Calculated properties

| formula | space group | functional | result |
|---|---|---|---|
| NaEu2AlP3 | C2/m | r²SCAN | mean atoms-in-molecules (AIM) basin volume for Na 9.3 Å3; mean atoms-in-molecules (AIM) basin volume for Eu 20.9 Å3; mean atoms-in-molecules (AIM) basin volume for Al 6.1 Å3; mean atoms-in-molecules (AIM) basin volume for P 33.9 Å3 |
| Cs2PaI2Cl4 | I4/mmm | r²SCAN+rVV10 | mean atoms-in-molecules (AIM) basin volume for Cs 40.2 Å3; mean atoms-in-molecules (AIM) basin volume for Pa 20.1 Å3; mean atoms-in-molecules (AIM) basin volume for I 49.5 Å3; mean atoms-in-molecules (AIM) basin volume for Cl 35.0 Å3 |
| Cu7Ag | Cmmm | r²SCAN | mean atoms-in-molecules (AIM) basin volume for Cu 11.8 Å3; mean atoms-in-molecules (AIM) basin volume for Ag 15.2 Å3 |
| ZrNb2Co9 | R-3m | r²SCAN | mean atoms-in-molecules (AIM) basin volume for Zr 13.6 Å3; mean atoms-in-molecules (AIM) basin volume for Nb 14.4 Å3; mean atoms-in-molecules (AIM) basin volume for Co 12.4 Å3 |
| C26H36Br2N4O6 | P-1 | r²SCAN+rVV10 | mean atoms-in-molecules (AIM) basin volume for C 8.4 Å3; mean atoms-in-molecules (AIM) basin volume for H 6.0 Å3; mean atoms-in-molecules (AIM) basin volume for O 16.8 Å3; mean atoms-in-molecules (AIM) basin volume for N 13.8 Å3; mean atoms-in-molecules (AIM) basin volume for Br 36.1 Å3 |
| Cs2KBO3 | C2 | r²SCAN | mean atoms-in-molecules (AIM) basin volume for Cs 35.6 Å3; mean atoms-in-molecules (AIM) basin volume for K 19.4 Å3; mean atoms-in-molecules (AIM) basin volume for B 1.8 Å3; mean atoms-in-molecules (AIM) basin volume for O 18.5 Å3 |
| LiTl2AgS4 | I-4 | r²SCAN+rVV10 | mean atoms-in-molecules (AIM) basin volume for Li 3.6 Å3; mean atoms-in-molecules (AIM) basin volume for Tl 24.1 Å3; mean atoms-in-molecules (AIM) basin volume for Ag 22.5 Å3; mean atoms-in-molecules (AIM) basin volume for S 30.0 Å3 |
| VWSi4 | C2/m | r²SCAN | mean atoms-in-molecules (AIM) basin volume for V 9.6 Å3; mean atoms-in-molecules (AIM) basin volume for W 15.2 Å3; mean atoms-in-molecules (AIM) basin volume for Si 13.3 Å3 |
| K3HF2 | Immm | r²SCAN | mean atoms-in-molecules (AIM) basin volume for K 20.9 Å3; mean atoms-in-molecules (AIM) basin volume for H 18.6 Å3; mean atoms-in-molecules (AIM) basin volume for F 18.6 Å3 |
| Ca3NiGa3Si2 | P-62m | r²SCAN | mean atoms-in-molecules (AIM) basin volume for Ca 13.2 Å3; mean atoms-in-molecules (AIM) basin volume for Ni 18.8 Å3; mean atoms-in-molecules (AIM) basin volume for Ga 20.1 Å3; mean atoms-in-molecules (AIM) basin volume for Si 27.2 Å3 |
| BiFe2GaO6 | C2/c | r²SCAN+U | mean atoms-in-molecules (AIM) basin volume for Bi 19.2 Å3; mean atoms-in-molecules (AIM) basin volume for Fe 8.8 Å3; mean atoms-in-molecules (AIM) basin volume for Ga 9.8 Å3; mean atoms-in-molecules (AIM) basin volume for O 15.2 Å3 |
| Fe2RhPd | P4/mmm | r²SCAN | mean atoms-in-molecules (AIM) basin volume for Fe 10.7 Å3; mean atoms-in-molecules (AIM) basin volume for Rh 16.4 Å3; mean atoms-in-molecules (AIM) basin volume for Pd 16.9 Å3 |
| MnNi5Ge | P4/mmm | r²SCAN | mean atoms-in-molecules (AIM) basin volume for Mn 10.2 Å3; mean atoms-in-molecules (AIM) basin volume for Ni 12.0 Å3; mean atoms-in-molecules (AIM) basin volume for Ge 13.9 Å3 |
| LaPd2SnSb | P4/nmm | r²SCAN | mean atoms-in-molecules (AIM) basin volume for La 23.7 Å3; mean atoms-in-molecules (AIM) basin volume for Pd 22.1 Å3; mean atoms-in-molecules (AIM) basin volume for Sn 23.0 Å3; mean atoms-in-molecules (AIM) basin volume for Sb 24.2 Å3 |
| Na2AgAs | Cmcm | r²SCAN | mean atoms-in-molecules (AIM) basin volume for Na 10.4 Å3; mean atoms-in-molecules (AIM) basin volume for Ag 28.9 Å3; mean atoms-in-molecules (AIM) basin volume for As 41.1 Å3 |
| NaFe2Br8 | P-1 | r²SCAN+U+rVV10 | mean atoms-in-molecules (AIM) basin volume for Na 9.9 Å3; mean atoms-in-molecules (AIM) basin volume for Fe 12.3 Å3; mean atoms-in-molecules (AIM) basin volume for Br 39.3 Å3 |
| PtIn | C2/m | r²SCAN | mean atoms-in-molecules (AIM) basin volume for Pt 20.9 Å3; mean atoms-in-molecules (AIM) basin volume for In 16.8 Å3 |
| PrScSi | I4/mmm | r²SCAN | mean atoms-in-molecules (AIM) basin volume for Pr 24.8 Å3; mean atoms-in-molecules (AIM) basin volume for Sc 15.2 Å3; mean atoms-in-molecules (AIM) basin volume for Si 34.1 Å3 |
| Ag4Zn2In | P1 | r²SCAN | mean atoms-in-molecules (AIM) basin volume for Ag 18.0 Å3; mean atoms-in-molecules (AIM) basin volume for Zn 14.5 Å3; mean atoms-in-molecules (AIM) basin volume for In 18.6 Å3 |
| Ca3Pd5In6 | Pmmn | r²SCAN | mean atoms-in-molecules (AIM) basin volume for Ca 14.4 Å3; mean atoms-in-molecules (AIM) basin volume for Pd 24.4 Å3; mean atoms-in-molecules (AIM) basin volume for In 22.6 Å3 |
| Pd5Pt6Al | Immm | r²SCAN | mean atoms-in-molecules (AIM) basin volume for Pd 14.2 Å3; mean atoms-in-molecules (AIM) basin volume for Pt 17.1 Å3; mean atoms-in-molecules (AIM) basin volume for Al 5.2 Å3 |
| ZrCoAu | Cmcm | r²SCAN | mean atoms-in-molecules (AIM) basin volume for Zr 13.6 Å3; mean atoms-in-molecules (AIM) basin volume for Co 15.6 Å3; mean atoms-in-molecules (AIM) basin volume for Au 21.2 Å3 |
| Mg2GaAl9 | P4/mmm | r²SCAN | mean atoms-in-molecules (AIM) basin volume for Mg 5.8 Å3; mean atoms-in-molecules (AIM) basin volume for Ga 19.9 Å3; mean atoms-in-molecules (AIM) basin volume for Al 19.1 Å3 |
| NaPbScF6 | P-31c | r²SCAN | mean atoms-in-molecules (AIM) basin volume for Na 8.0 Å3; mean atoms-in-molecules (AIM) basin volume for Pb 22.7 Å3; mean atoms-in-molecules (AIM) basin volume for Sc 8.1 Å3; mean atoms-in-molecules (AIM) basin volume for F 17.0 Å3 |